Simulation summary

| Crystal | Symmetry | Case | Method | EA [eV] |
|---|---|---|---|---|
| IrPTe | P2_13, No. 198 | (001) facet, t_film = 12.0 Å | LDA | 4.84 |